Computed values

| Crystal | Symmetry | Case | Theory | Remark | Result |
|---|---|---|---|---|---|
| Li7TaO6 | R3 | - | mBEEF | - | theoretical largest spacing between adjacent energy levels near the Fermi level 4.896 eV; theoretical E_LUMO − E_HOMO 4.896 eV |
| PtPd4Bi | C2/m | Pb substituting for Bi, 1 in 6 | PBEsol | - | DOS near EF (about ±0.4 eV) 0.804 states/eV per atom |
| Gd2ZnO4 | C2/m | substitutional Ag on the Zn site, 1 in 4 | PBEsol | - | maximum site-projected spin moment 6.846 μB |
| InGaPSb | P-4m2 | substitutional As on the Sb site (next to 4 Ga), 1 in 8 | MACE-MPA-0+D3(BJ) (machine-learned potential) | - | substitution energy E_sub -0.38 eV |
| Ag4Al3 | I4mm | Si substituting for Al (site 1 of 3), 1 in 15 | HSE06 | doubtful | DOS near EF (about ±0.4 eV) 0.285 states/eV per atom |
| NbRuNiAl | I-4m2 | (1 0 0) surface plane, 6.0 Å film | HSE06 | - | DOS near EF (about ±0.2 eV) 0.470 states/eV per atom |
| IrCo4Cu3Al8 | Pmm2 | substitutional Pd on the Cu site (next to 8 Al, 5 Cu and 1 Ir), 1 in 6 | PBEsol | doubtful | net μ_spin per cell 0.936 μB |
| Rb2LiInF6 | Fm-3m | substitutional Tl on the Rb site, 1 in 8 | r²SCAN+rVV10 | - | substitution energy E_sub 2.42 eV |
| Cs2MnF5 | P4/mmm | Cd substituting for Mn, 1 in 4 | PBEsol | not the ground state; doubtful | theoretical largest spacing between adjacent energy levels near the Fermi level 0.770 eV |
| NiAuSn4 | P4/mmm | (101) surface, 14.9 Å film | r²SCAN | - | mean nearest-neighbour (NN) spacing 2.718 Å; film thickness t from the outermost nuclear positions 13.26 Å; minimum nearest-neighbour distance 2.591 Å |
| Co3Pd | I4/mmm | - | PBEsol+DMFT | - | highest long-lived on-site d-electron moment in the paramagnetic (PM) phase 1.406 μB; largest unscreened (instantaneous) d-shell local moment 1.811 μB; quasiparticle mass enhancement 1/Z 4.399 |
| ZrTi6N7 | I4/mmm | - | PET-OMat-S (machine-learned potential) | - | elastic constant C44 126.0 GPa; Poisson's ratio (Hill) 0.263 |